DFT results

Task: estimate the HSE06 on r2SCAN geometries result for a Zn atom (bonded to 4 O; 3.43 Å from the defect) at an O vacancy holding two H (charge +2; as one H on metal and a hydroxyl; the missing O was bonded to 2 In and 1 Zn; nearest metals In at 2.1 Å, Zn at 2.1 Å, In at 2.2 Å, Ga at 2.9 Å and Zn at 3.4 Å) in amorphous InGaZnO4 (cooled at 3 K/ps) (remark: such values missed their lab check; a learned potential made the glass).
Answer: ⁶⁷Zn C_Q -23.1 MHz

Q: What does DFT (r2SCAN) give for an O atom (bonded to 1 In, 1 Ga and 1 Zn at 1.79 to 2.06 Å) in amorphous InGaZnO_x (In/Ga/Zn molar ratio 4/1/1) (undefected host, quenched structure no. 1) (remark: such values missed their lab check; a learned potential made the glass)?
A: The nuclear quadrupole coupling constant C_Q of ¹⁷O is 3.86 MHz and the quadrupolar asymmetry parameter ηQ is 0.66.

Task: estimate the HSE06-D3//r2SCAN+rVV10 result for SiH3 adsorbed on clean Si(100)-(2×2), primitive cell, buckled dimers (coverage 0.85 × 10¹⁴ cm⁻², molecular state) (remark: the same calculation in r2SCAN+rVV10 missed its lab check; at best metastable, as a reacted form is lower in r2SCAN+rVV10).
Answer: energy of adsorption, negative when adsorption is favorable -2.90 eV

Q: What does HSE06 + Boltzmann transport with a constant relaxation time give for CaAuGa (space group Pnma) (r2SCAN structure, axes b < a < c) (remark: the same calculation in r2SCAN missed its lab check on Hall coefficients for a constant mean free path; the mean Hall coefficient's sign depends on the scattering that is assumed)?
A: The ordinary Hall coefficient R0 at 295 K in a weak field parallel to a (negative for electron-like carriers) is 3.38 ×10⁻¹⁰ m³/C, the weak-field ordinary Hall coefficient at 295 K with the magnetic field along the b axis is -2.30 ×10⁻¹⁰ m³/C, the low-field ordinary Hall coefficient RH at 295 K for B ∥ c is 0.164 ×10⁻¹⁰ m³/C and the directional mean of the ordinary Hall coefficient for ωcτ ≪ 1 at 295 K (RH < 0 for electrons) is 0.415 ×10⁻¹⁰ m³/C.

Task: estimate the HSE06 (relaxed in HSE06) result for N on O's site in amorphous In2O3 (remark: a learned potential made the glass; not checked against measurements, and a related check on crystals missed).
Answer: standard deviation over sites of the effective correlation energy U 0.67 eV

Q: What does transition-state theory on r2SCAN+rVV10 with PBEsol's prefactor give for a single Ru atom adsorbed at a close-packed step of Rh(100) (remark: this method missed its lab check on barriers; the program warned about an electronic state; functionals disagree on its spin; the slab's magnetism may be an artefact)?
A: The hop-over (roll-over) step-descent rate per path at 25 °C is 1.1e-12 s⁻¹, the hop-over (roll-over) step-descent rate per path at 100 °C is 9e-08 s⁻¹, the hop-over (roll-over) step-descent rate per path at 250 °C is 0.036 s⁻¹ and the hop-over (roll-over) step-descent rate per path at 400 °C is 46 s⁻¹.

Task: estimate the harmonic transition-state theory on optB88-vdW//rev-vdW-DF2 result for the reaction Ru(dmbd)(CO)3* → Ru(CH3C(CH)C(CH2)CH3)(CO)3* + H* on Ru(0001) precovered with 7.5 O per nm² (1.59 nm² cell, dmbd: 2,3-dimethylbutadiene) (remark: the same calculation in rev-vdW-DF2 missed its lab check on clean surfaces' barriers; an adsorbed state may be short-lived; may be too fast, as any rise to the separated fragments isn't counted).
Answer: log10 of the forward rate coefficient in s⁻¹ at 200 °C 4.0, log10 of the forward rate coefficient in s⁻¹ at 300 °C 5.7 and log10 of the forward rate coefficient in s⁻¹ at 400 °C 7.0

Task: estimate the ωB97M-V//ωB97X-D3(BJ) result for gaseous CF3CHFCF3 (name: 1,1,1,2,3,3,3-heptafluoropropane).
Answer: E(cation//cation) − E(cation//neutral) -1.20 eV

Q: What does harmonic transition-state theory on r2SCAN+rVV10//rev-vdW-DF2 give for *WBr2 → *WBr + *Br on t-WSi2(112) (tetragonal phase, Si-terminated) (remark: the same calculation in rev-vdW-DF2 missed its lab check on barriers)?
A: The log10 of the forward rate coefficient in s⁻¹ at 200 °C is 7.1, the log10 of the forward rate coefficient in s⁻¹ at 300 °C is 8.0, the log10 of the forward rate coefficient in s⁻¹ at 400 °C is 8.7 and the log10 of the reverse rate constant in s⁻¹ at 300 °C, per site at unit coverages is 5.2.

Task: estimate the ωB97M-V/SMD//B3LYP-D4 with no outer waters result for [Ga(C3H6NO3)(H2O)4]²⁺ in aqueous solution (octahedral, singlet, ligand bound by 1 amine N and 1 carboxyl O, protonated at alcohol O; ligand, in any protonation state: L-serinate).
Answer: highest occupied MO energy -10.556 eV, ε_LUMO (orbital may be diffuse) 0.267 eV, solvation free energy (continuum model) -1036.2 kJ mol⁻¹ and dipole moment about the center of mass 22.26 D

Task: estimate the DFT-LDA result for monolayer Ga2S3 in the α-In2Se3 structure (uniform polarization reversal at fixed lattice) (remark: not checked against measurements).
Answer: switching barrier 127.86 meV per 5-atom cell

Q: What does ωB97X-D3(BJ) give for the complex of RuH(O)F3 with AlH2F formed when RuOF4 and AlH3 exchange ligands in the gas phase (multiplicity = 1)?
A: The distance between the Ru and F atoms whose bond is broken in the reaction is 2.17 Å, the Mayer bond order of the Ru–F bond broken in the reaction is 0.34, the distance between the Al and H atoms whose bond is broken in the reaction is 3.09 Å, the Mayer bond order of the Al–H bond broken in the reaction is 0.00, the r(Ru–H) for the bond made in the reaction is 1.56 Å and the bond order (Mayer) of the Ru–H bond formed on going from reactants to products is 0.88.